{"formula": "SiHBr", "sg": "P2₁/m, monoclinic", "xc": "the Bethe-Salpeter equation (on r2SCAN's bands)", "binding energy of the lowest singlet exciton by the Bethe-Salpeter equation [eV]": 0.890, "height of the first bright exciton above the lowest singlet [meV]": 0.000, "separation of the lowest singlet from the first that isn't dark [meV]": 0.000, "total oscillator strength of the first bright exciton [per nm³]": 1.12, "best-polarised oscillator strength of the first bright exciton [per nm³]": 3.3, "height of the lowest singlet exciton above the lowest triplet [meV]": 202.5}
{"formula": "Rb₁₂Th₆Se₁₉", "sg": "P1, triclinic", "xc": "the Bethe-Salpeter equation (on r2SCAN's bands)", "binding energy of the lowest singlet exciton by the Bethe-Salpeter equation [eV]": 1.060, "height of the lowest singlet exciton above the lowest triplet [meV]": 314.2, "separation of the lowest singlet from the first that isn't dark [meV]": 291, "height of the first bright exciton above the lowest singlet [meV]": 727}
{"formula": "TiO2", "sg": "Pn-3m", "xc": "the Bethe-Salpeter equation (on r2SCAN's bands)", "binding energy of the lowest singlet exciton by the Bethe-Salpeter equation [eV]": 0.509, "height of the lowest singlet exciton above the lowest triplet [meV]": 74.2, "best-polarised oscillator strength of the first bright exciton [per nm³]": 11.5, "total oscillator strength of the first bright exciton [per nm³]": 11.47, "separation of the lowest singlet from the first that isn't dark [meV]": 0.000, "height of the first bright exciton above the lowest singlet [meV]": 0.000, "expt.": "TiO2 (rutile, P42/mnm): exciton binding energy 4 meV"}
{"formula": "Li₄RuH₆", "sg": "R3̄c, rhombohedral", "xc": "the Bethe-Salpeter equation (on r2SCAN's bands)", "binding energy of the lowest singlet exciton by the Bethe-Salpeter equation [eV]": 0.839, "separation of the lowest singlet from the first that isn't dark [meV]": 622, "height of the lowest singlet exciton above the lowest triplet [meV]": 256.3}
{"formula": "C10H17", "sg": "P-1", "xc": "the Bethe-Salpeter equation (on r2SCAN's bands)", "binding energy of the lowest singlet exciton by the Bethe-Salpeter equation [eV]": 0.901, "height of the first bright exciton above the lowest singlet [meV]": 0.000, "separation of the lowest singlet from the first that isn't dark [meV]": 0.000, "total oscillator strength of the first bright exciton [per nm³]": 3.75, "best-polarised oscillator strength of the first bright exciton [per nm³]": 11.3, "height of the lowest singlet exciton above the lowest triplet [meV]": 2022.8}
{"formula": "Na₂Ca₃Br₆Cl₂", "sg": "R3̄m, rhombohedral", "xc": "the Bethe-Salpeter equation (on r2SCAN's bands)", "binding energy of the lowest singlet exciton by the Bethe-Salpeter equation [eV]": 1.391, "height of the lowest singlet exciton above the lowest triplet [meV]": 58.4, "best-polarised oscillator strength of the first bright exciton [per nm³]": 0.2, "total oscillator strength of the first bright exciton [per nm³]": 0.11, "separation of the lowest singlet from the first that isn't dark [meV]": 26, "height of the first bright exciton above the lowest singlet [meV]": 120}
{"formula": "SrO₂", "sg": "C2/c, monoclinic", "case": "gap: G0W0", "xc": "the Bethe-Salpeter equation (on r2SCAN's bands)", "binding energy of the lowest singlet exciton by the Bethe-Salpeter equation [eV]": 2.177, "separation of the lowest singlet from the first that isn't dark [meV]": 0.000, "height of the lowest singlet exciton above the lowest triplet [meV]": 1084.1}
{"formula": "Rb16PdGe7Cl46", "sg": "I4/mmm", "xc": "the Bethe-Salpeter equation (on r2SCAN's bands)", "binding energy of the lowest singlet exciton by the Bethe-Salpeter equation [eV]": 2.019, "height of the lowest singlet exciton above the lowest triplet [meV]": 543.7}
{"formula": "M′-type NdTaO₄", "xc": "the Bethe-Salpeter equation (on r2SCAN's bands)", "binding energy of the lowest singlet exciton by the Bethe-Salpeter equation [eV]": 1.188, "height of the first bright exciton above the lowest singlet [meV]": 472, "separation of the lowest singlet from the first that isn't dark [meV]": 0.000, "total oscillator strength of the first bright exciton [per nm³]": 1.24, "best-polarised oscillator strength of the first bright exciton [per nm³]": 3.7, "height of the lowest singlet exciton above the lowest triplet [meV]": 174.5}
{"formula": "(C₂H₆)(CH₄)(HCl)₂(PBrF₂)", "sg": "P1, triclinic", "xc": "the Bethe-Salpeter equation (on r2SCAN's bands)", "binding energy of the lowest singlet exciton by the Bethe-Salpeter equation [eV]": 2.969, "height of the lowest singlet exciton above the lowest triplet [meV]": 1566.0, "best-polarised oscillator strength of the first bright exciton [per nm³]": 0.4, "total oscillator strength of the first bright exciton [per nm³]": 0.13, "separation of the lowest singlet from the first that isn't dark [meV]": 0.000, "height of the first bright exciton above the lowest singlet [meV]": 0.000}
{"formula": "Sr₄AlNbO₈", "sg": "P2₁/c, monoclinic", "xc": "the Bethe-Salpeter equation (on r2SCAN's bands)", "binding energy of the lowest singlet exciton by the Bethe-Salpeter equation [eV]": 0.853, "height of the lowest singlet exciton above the lowest triplet [meV]": 354.7, "best-polarised oscillator strength of the first bright exciton [per nm³]": 0.3, "total oscillator strength of the first bright exciton [per nm³]": 0.11, "separation of the lowest singlet from the first that isn't dark [meV]": 0.000, "height of the first bright exciton above the lowest singlet [meV]": 253}
{"formula": "HfTi₂O₆", "sg": "I4₁/amd, tetragonal", "case": "gap: G0W0", "xc": "the Bethe-Salpeter equation (on r2SCAN's bands)", "binding energy of the lowest singlet exciton by the Bethe-Salpeter equation [eV]": 0.365, "height of the first bright exciton above the lowest singlet [meV]": 69, "height of the lowest singlet exciton above the lowest triplet [meV]": 19.8}
{"formula": "Cs2Na3InO4", "sg": "P21/c", "xc": "the Bethe-Salpeter equation (on r2SCAN's bands)", "binding energy of the lowest singlet exciton by the Bethe-Salpeter equation [eV]": 0.579, "height of the lowest singlet exciton above the lowest triplet [meV]": 281.7, "best-polarised oscillator strength of the first bright exciton [per nm³]": 1.7, "total oscillator strength of the first bright exciton [per nm³]": 0.57, "separation of the lowest singlet from the first that isn't dark [meV]": 0.000, "separation of the first bright exciton from the lowest singlet [meV]": 0.000}
{"formula": "Zn₅(NO₃)₂(OH)₈·2H₂O", "sg": "C2/m, monoclinic", "xc": "the Bethe-Salpeter equation (on r2SCAN's bands)", "binding energy of the lowest singlet exciton by the Bethe-Salpeter equation [eV]": 3.186, "separation of the lowest singlet from the first that isn't dark [meV]": 2396, "height of the lowest singlet exciton above the lowest triplet [meV]": 394.0}
{"formula": "Tl₄CdNb₂O₈", "sg": "C2/m, monoclinic", "xc": "the Bethe-Salpeter equation (on r2SCAN's bands)", "binding energy of the lowest singlet exciton by the Bethe-Salpeter equation [eV]": 0.405, "separation of the lowest singlet from the first that isn't dark [meV]": 0.000}
{"formula": "spinel Na₂WO₄", "case": "gap: G0W0", "xc": "the Bethe-Salpeter equation (on r2SCAN's bands)", "binding energy of the lowest singlet exciton by the Bethe-Salpeter equation [eV]": 2.991, "height of the first bright exciton above the lowest singlet [meV]": 281, "separation of the lowest singlet from the first that isn't dark [meV]": 281, "total oscillator strength of the first bright exciton [per nm³]": 1.27, "best-polarised oscillator strength of the first bright exciton [per nm³]": 1.3, "height of the lowest singlet exciton above the lowest triplet [meV]": 521.7}
{"formula": "K2(NO3)(N3)", "sg": "P-421m", "xc": "the Bethe-Salpeter equation (on r2SCAN's bands)", "binding energy of the lowest singlet exciton by the Bethe-Salpeter equation [eV]": 3.079, "separation of the lowest singlet from the first that isn't dark [meV]": 2443, "height of the lowest singlet exciton above the lowest triplet [meV]": 407.1}
{"formula": "Ba₃WO₆", "sg": "Fm3̄m, cubic", "xc": "the Bethe-Salpeter equation (on r2SCAN's bands)", "binding energy of the lowest singlet exciton by the Bethe-Salpeter equation [eV]": 0.926, "height of the lowest singlet exciton above the lowest triplet [meV]": 249.3, "best-polarised oscillator strength of the first bright exciton [per nm³]": 0.6, "total oscillator strength of the first bright exciton [per nm³]": 0.61, "separation of the lowest singlet from the first that isn't dark [meV]": 343, "separation of the first bright exciton from the lowest singlet [meV]": 343}
{"formula": "KTeO₃", "sg": "I4, tetragonal", "case": "gap: G0W0", "xc": "the Bethe-Salpeter equation (on r2SCAN's bands)", "binding energy of the lowest singlet exciton by the Bethe-Salpeter equation [eV]": 0.493, "separation of the first bright exciton from the lowest singlet [meV]": 0.000, "separation of the lowest singlet from the first that isn't dark [meV]": 0.000, "total oscillator strength of the first bright exciton [per nm³]": 3.91, "best-polarised oscillator strength of the first bright exciton [per nm³]": 5.9, "height of the lowest singlet exciton above the lowest triplet [meV]": 122.3}
{"formula": "H2Se4O9", "sg": "P1", "xc": "the Bethe-Salpeter equation (on r2SCAN's bands)", "binding energy of the lowest singlet exciton by the Bethe-Salpeter equation [eV]": 1.568, "height of the first bright exciton above the lowest singlet [meV]": 0.000, "separation of the lowest singlet from the first that isn't dark [meV]": 0.000, "total oscillator strength of the first bright exciton [per nm³]": 2.43, "best-polarised oscillator strength of the first bright exciton [per nm³]": 7.3, "height of the lowest singlet exciton above the lowest triplet [meV]": 514.7}
{"formula": "BaHCl", "sg": "P4/nmm", "xc": "the Bethe-Salpeter equation (on r2SCAN's bands)", "binding energy of the lowest singlet exciton by the Bethe-Salpeter equation [eV]": 0.517, "height of the first bright exciton above the lowest singlet [meV]": 433, "separation of the lowest singlet from the first that isn't dark [meV]": 433, "height of the lowest singlet exciton above the lowest triplet [meV]": 141.5}
{"formula": "Ca₂NiTiO₅", "sg": "P2₁/m, monoclinic", "xc": "the Bethe-Salpeter equation (on r2SCAN's bands)", "binding energy of the lowest singlet exciton by the Bethe-Salpeter equation [eV]": 0.814, "separation of the lowest singlet from the first that isn't dark [meV]": 814, "height of the lowest singlet exciton above the lowest triplet [meV]": 697.6}
{"formula": "(BF₃)(SeOF₂)(CF₄)₂", "sg": "P1, triclinic", "case": "gap: G0W0", "xc": "the Bethe-Salpeter equation (on r2SCAN's bands)", "binding energy of the lowest singlet exciton by the Bethe-Salpeter equation [eV]": 4.940, "height of the first bright exciton above the lowest singlet [meV]": 2298, "separation of the lowest singlet from the first that isn't dark [meV]": 0.000, "height of the lowest singlet exciton above the lowest triplet [meV]": 811.4}
{"formula": "Li₃Nd₂(BO₃)₃", "sg": "P2₁/c, monoclinic", "xc": "the Bethe-Salpeter equation (on r2SCAN's bands)", "binding energy of the lowest singlet exciton by the Bethe-Salpeter equation [eV]": 1.028, "height of the lowest singlet exciton above the lowest triplet [meV]": 76.9, "best-polarised oscillator strength of the first bright exciton [per nm³]": 0.6, "total oscillator strength of the first bright exciton [per nm³]": 0.21, "separation of the lowest singlet from the first that isn't dark [meV]": 29, "height of the first bright exciton above the lowest singlet [meV]": 41}
{"formula": "thortveitite-type Sc₂Ge₂O₇", "case": "gap: G0W0", "xc": "the Bethe-Salpeter equation (on r2SCAN's bands)", "binding energy of the lowest singlet exciton by the Bethe-Salpeter equation [eV]": 1.177, "height of the first bright exciton above the lowest singlet [meV]": 0.000, "separation of the lowest singlet from the first that isn't dark [meV]": 0.000, "total oscillator strength of the first bright exciton [per nm³]": 0.33, "best-polarised oscillator strength of the first bright exciton [per nm³]": 1.0, "height of the lowest singlet exciton above the lowest triplet [meV]": 49.5}
{"formula": "ordered BaHf₀.₅Ti₀.₅O₃", "sg": "P4/mmm, tetragonal", "case": "gap: G0W0", "xc": "the Bethe-Salpeter equation (on r2SCAN's bands)", "binding energy of the lowest singlet exciton by the Bethe-Salpeter equation [eV]": 0.320, "separation of the first bright exciton from the lowest singlet [meV]": 0.000, "separation of the lowest singlet from the first that isn't dark [meV]": 0.000, "total oscillator strength of the first bright exciton [per nm³]": 0.53, "best-polarised oscillator strength of the first bright exciton [per nm³]": 0.8, "height of the lowest singlet exciton above the lowest triplet [meV]": 15.7}
{"formula": "Dy₂ScAlO₆", "sg": "P2₁/c, monoclinic", "case": "gap: G0W0", "xc": "the Bethe-Salpeter equation (on r2SCAN's bands)", "binding energy of the lowest singlet exciton by the Bethe-Salpeter equation [eV]": 0.845, "height of the first bright exciton above the lowest singlet [meV]": 0.000, "separation of the lowest singlet from the first that isn't dark [meV]": 0.000, "total oscillator strength of the first bright exciton [per nm³]": 0.36, "best-polarised oscillator strength of the first bright exciton [per nm³]": 1.1, "height of the lowest singlet exciton above the lowest triplet [meV]": 115.2}
{"formula": "TiOCl₂", "sg": "P6₃/mmc, hexagonal", "xc": "the Bethe-Salpeter equation (on r2SCAN's bands)", "binding energy of the lowest singlet exciton by the Bethe-Salpeter equation [eV]": 0.588, "height of the lowest singlet exciton above the lowest triplet [meV]": 27.3, "best-polarised oscillator strength of the first bright exciton [per nm³]": 0.3, "total oscillator strength of the first bright exciton [per nm³]": 0.22, "separation of the lowest singlet from the first that isn't dark [meV]": 277, "height of the first bright exciton above the lowest singlet [meV]": 277}
{"formula": "Na3TaO4", "sg": "C2/c", "case": "gap: G0W0", "xc": "the Bethe-Salpeter equation (on r2SCAN's bands)", "binding energy of the lowest singlet exciton by the Bethe-Salpeter equation [eV]": 1.969, "height of the first bright exciton above the lowest singlet [meV]": 207, "separation of the lowest singlet from the first that isn't dark [meV]": 44, "total oscillator strength of the first bright exciton [per nm³]": 0.13, "best-polarised oscillator strength of the first bright exciton [per nm³]": 0.4, "height of the lowest singlet exciton above the lowest triplet [meV]": 476.2}
{"formula": "Rb3CuO2F2", "sg": "Immm", "xc": "the Bethe-Salpeter equation (on r2SCAN's bands)", "binding energy of the lowest singlet exciton by the Bethe-Salpeter equation [eV]": 2.371, "height of the lowest singlet exciton above the lowest triplet [meV]": 620.4, "best-polarised oscillator strength of the first bright exciton [per nm³]": 12.0, "total oscillator strength of the first bright exciton [per nm³]": 4.00, "separation of the lowest singlet from the first that isn't dark [meV]": 1457, "height of the first bright exciton above the lowest singlet [meV]": 1457}
{"formula": "CsICl₂", "sg": "P6₃/mmc, hexagonal", "xc": "the Bethe-Salpeter equation (on r2SCAN's bands)", "binding energy of the lowest singlet exciton by the Bethe-Salpeter equation [eV]": 1.905, "height of the lowest singlet exciton above the lowest triplet [meV]": 572.9, "best-polarised oscillator strength of the first bright exciton [per nm³]": 0.2, "total oscillator strength of the first bright exciton [per nm³]": 0.17, "separation of the lowest singlet from the first that isn't dark [meV]": 1209, "height of the first bright exciton above the lowest singlet [meV]": 1209}
{"formula": "RbZnBrCl₂", "sg": "Pnma, orthorhombic", "case": "gap: G0W0", "xc": "the Bethe-Salpeter equation (on r2SCAN's bands)", "binding energy of the lowest singlet exciton by the Bethe-Salpeter equation [eV]": 0.894, "height of the first bright exciton above the lowest singlet [meV]": 3, "separation of the lowest singlet from the first that isn't dark [meV]": 3, "total oscillator strength of the first bright exciton [per nm³]": 0.35, "best-polarised oscillator strength of the first bright exciton [per nm³]": 1.0, "height of the lowest singlet exciton above the lowest triplet [meV]": 118.9}